Computed values

When TiMnSi (space group P-62m) is calculated with r2SCAN, the density is 5.08 g/cm³, the energy above competing phases is -108 meV/atom, the cohesive energy is 4.86 eV/atom and the states at Fermi level is 0.44 per eV per atom.
When tetragonal zircon BVO (space group I4₁/amd, #141) is calculated with PBE, the density is 6.07 g/cm³, the energy above competing phases is -66 meV/atom and the cohesive energy is 5.38 eV/atom. When BiVO4 (I41/amd) is measured, the density is 6.25 g/cm³ (dreyerite, X-ray).
When silver hexafluoroarsenate (space group R-3m, #166) is calculated with r2SCAN, the density is 4.88 g/cm³, the energy above competing phases is -111 meV/atom and the cohesive energy is 3.45 eV/atom.
We ran r2SCAN on Rb₃Sb₇ (space group P6₃mc, #186) and found that its density is 3.06 g/cm³, its energy above competing phases is 33 meV/atom and its cohesive energy is 2.35 eV/atom.
We ran r2SCAN on Co3Se4O10Cl2 (space group C2/m) and found that its density is 4.27 g/cm³, its energy above competing phases is -9 meV/atom and its cohesive energy is 3.83 eV/atom.
When sodium zinc phosphate (space group Cmcm, #63) is calculated with r2SCAN, the density is 3.75 g/cm³, the energy above competing phases is 50 meV/atom and the cohesive energy is 4.70 eV/atom.
We ran r2SCAN on silver chromium disulfide (space group Fd-3m, #227) and found that its density is 5.38 g/cm³, its energy above competing phases is 87 meV/atom and its cohesive energy is 3.72 eV/atom.
We ran r2SCAN on CaCO₂(SO₄) (space group C2/c, #15) and found that its density is 2.45 g/cm³, its energy above competing phases is 64 meV/atom and its cohesive energy is 5.29 eV/atom.
We ran r2SCAN on K₃Ag(CN)₃ (space group P-1, #2) and found that its density is 1.88 g/cm³ and its cohesive energy is 4.44 eV/atom.
We ran r2SCAN+rVV10 on Rb2FePd2Se4 (space group Fmmm) and found that its density is 5.34 g/cm³, its energy above competing phases is 74 meV/atom and its cohesive energy is 3.67 eV/atom.
We ran r2SCAN+U on Sr₂AgFeO₆ (space group I4/m, #87) and found that its density is 5.91 g/cm³, its energy above competing phases is 100 meV/atom and its states at Fermi level is 0.05 per eV per atom.
We ran r2SCAN on Th₃Be₂Si₂C (space group R-3m, #166) and found that its density is 8.49 g/cm³, its cohesive energy is 5.92 eV/atom and its states at Fermi level is 0.20 per eV per atom.
We ran r2SCAN on epsilon-Fe₅Al₈ and found that its density is 4.87 g/cm³ and its states at Fermi level is 0.19 per eV per atom.
When MnI2·2H2O (space group Pmm2) is calculated with r2SCAN+rVV10, the density is 3.81 g/cm³, the energy above competing phases is 56 meV/atom and the cohesive energy is 3.31 eV/atom.
We ran r2SCAN+rVV10 on Tl2GeTe3 (space group Pnma) and found that its density is 7.39 g/cm³, its energy above competing phases is -13 meV/atom and its cohesive energy is 2.96 eV/atom. Experimentally, Tl2GeTe3 (orthorhombic) has a density of 7.61 g/cm³ (single crystal, calculated from lattice parameters, X-ray).
When Ag₃CuS₂ (space group I4₁/a, #88) is calculated with r2SCAN, the density is 6.49 g/cm³, the energy above competing phases is 13 meV/atom and the cohesive energy is 3.22 eV/atom. Experimentally, Ag3CuS2 (jalpaite, I41/amd) has a density of 6.78 g/cm³ (X-ray density).
We ran r2SCAN on Cu2GeSe3 (space group Pmm2) and found that its density is 5.53 g/cm³, its cohesive energy is 3.44 eV/atom and its states at Fermi level is 0.239 per eV per atom. In experiments on Cu2GeSe3 (tetragonal), the density is 5.57 g/cm³ (experimental, not X-ray).
When CsNa2Lu3F12 (space group P3) is calculated with PBE, the density is 6.39 g/cm³, the energy above competing phases is 108 meV/atom and the cohesive energy is 5.14 eV/atom.
When LiNiRhCl₆ (space group R3, #146) is calculated with r2SCAN, the density is 3.30 g/cm³, the energy above competing phases is -8 meV/atom and the cohesive energy is 3.38 eV/atom.
We ran r2SCAN+rVV10 on LiAlGe₂P₄ (space group I-4, #82) and found that its density is 3.14 g/cm³, its energy above competing phases is 16 meV/atom and its cohesive energy is 3.81 eV/atom.
We ran r2SCAN on NaTlS₂ (space group I-42d, #122) and found that its density is 4.34 g/cm³, its energy above competing phases is -4 meV/atom and its cohesive energy is 2.96 eV/atom.
When Hf₂Ir₂Sn (space group P4/mbm, #127) is calculated with PBE, the density is 14.99 g/cm³, the energy above competing phases is 35 meV/atom, the cohesive energy is 6.89 eV/atom and the states at Fermi level is 0.17 per eV per atom.
We ran r2SCAN on KFe2P2 (space group I4/mmm) (no spin) and found that its density is 3.95 g/cm³, its cohesive energy is 3.79 eV/atom and its states at Fermi level is 0.70 per eV per atom.
We ran r2SCAN on Cs5Au3TeO3 (space group P-3m1) and found that its density is 5.78 g/cm³, its energy above competing phases is 95 meV/atom and its cohesive energy is 3.00 eV/atom.
When HfNiBeB₃ (space group Amm2, #38) is calculated with r2SCAN, the density is 8.46 g/cm³, the energy above competing phases is 264 meV/atom, the cohesive energy is 5.99 eV/atom and the states at Fermi level is 0.32 per eV per atom.
When Rb₂SmScTe₄ (space group R-3m, #166) is calculated with r2SCAN+rVV10, the density is 5.06 g/cm³ and the energy above competing phases is 11 meV/atom.
When SrCo₁₂B₆ (space group R-3m, #166) is calculated with r2SCAN, the density is 7.50 g/cm³, the energy above competing phases is 22 meV/atom, the cohesive energy is 5.21 eV/atom and the states at Fermi level is 0.47 per eV per atom.
We ran PBE on Ca2Zr5O12 (space group P-1) and found that its density is 4.92 g/cm³, its energy above competing phases is 17 meV/atom and its cohesive energy is 7.14 eV/atom.
We ran PBE on Ba2InSbO6 (space group Fm-3m) and found that its density is 6.85 g/cm³, its energy above competing phases is -30 meV/atom and its cohesive energy is 4.85 eV/atom. In experiments on Ba2InSbO6 (tetragonal), the density is 7.33 g/cm³.
We ran r2SCAN+U+rVV10 on Bi₂MnFeO₆ (space group Pc, #7) and found that its density is 8.36 g/cm³ and its energy above competing phases is 28 meV/atom.
When barium manganese fluoride (space group Cmc2₁, #36) is calculated with PBE, the density is 4.49 g/cm³, the energy above competing phases is 0 meV/atom and the cohesive energy is 4.85 eV/atom. Experiment gives BaMnF4 (Cmc21) a density of 4.59 g/cm³.
When VPO₄·2H₂O (space group P2₁/c, #14) is calculated with r2SCAN+U+rVV10, the density is 2.71 g/cm³ and the energy above competing phases is 7 meV/atom.